SnC in P63mc, #186 | r2SCAN | volume per atom: 16.1 Å^3/atom